compound & symmetry & system & functional & remark & magnetization M [μB per atom] \\
\hline
iron platinum boride (FePtB) & Fmmm & - & DFT-r2SCAN & - & 0.93 \\
intermetallic Co2Ni2Cu4Al7 & P3m1 & -3.6% biaxial strain in the (0001) plane & DFT (LDA) & - & 0.18 \\
intermetallic Fe3Co2 & I4/mmm & +2.25% biaxial strain in the (001) plane & DFT-PBE & doubtful & 1.42 \\
EuGe2 (europium digermanide) & P6/mmm & - & DFT-PBE & - & 2.35 \\
PdFeAsCl & Pmm2 & - & DFT-PBEsol & - & 0.73 \\
MgCr2O4 (magnesium chromite) & Fd-3m & -1.6% uniaxial strain along [111] & DFT-PBEsol & not the ground state & 0.86 \\
KTiOTe & Pmm2 & +2% biaxial strain in the (010) plane & DFT-r2SCAN & - & 0.25 \\
intermetallic Fe2CoNi & P4/mmm & +2% biaxial strain in the (001) plane & DFT-PBEsol & - & 1.93 \\
chromium lead oxide (CrPbO4) & Cmmm & - & BLYP & - & 0.33 \\
cobalt nickel germanide (Co4NiGe) & P-6m2 & at 7.5 GPa & DFT-PBEsol & - & 0.84 \\
CoTiO3 & R-3 & - & PBE+U & - & 0.60 \\
rutile nickel(II) fluoride & - & -1.6% biaxial strain in the (001) plane & DFT-PBEsol & - & 0.00 \\
Cr4S3OBr4 & - & freestanding sheet & PBE+U & - & 1.00 \\
intermetallic CrFeNi2 & P4mm & - & DFT-PBEsol & - & 0.62 \\
NiO (nickel(II) oxide) & R-3m & +3% biaxial strain in the (0001) plane, other dimensions held & DFT-PBEsol & - & 0.00 \\
TiAl3-type Pd3V & - & +2.4% biaxial strain in the (001) plane & DFT-PBE & - & 0.14 \\
manganese ruthenium silicide (MnRu2Si) & Fm-3m & on the lattice of MnFe2Si & DFT-PBEsol & - & 0.70 \\
intermetallic NbCo2Pt & P4/mmm & +2% uniaxial strain along [110] & DFT-PBEsol & - & 0.18 \\
bismuth ruthenium iron oxide (Bi2RuFeO6) & R3 & +1.5% uniaxial strain along [0001] & DFT (LDA) & - & 0.39 \\
intermetallic FeCoPt2 & I-4m2 & on the lattice of FeCoNi2 & AM05 & - & 1.04 \\
intermetallic TiNiCoAl & P4mm & - & rSCAN & - & 0.33 \\
scheelite-type potassium perruthenate & - & - & DFT-r2SCAN & - & 0.17 \\
Ca2Mn2O5 & Pbam & - & DFT-HSE06 & not the ground state & 0.89 \\
rock-salt erbium phosphide & - & - & WC & not the ground state & 1.39 \\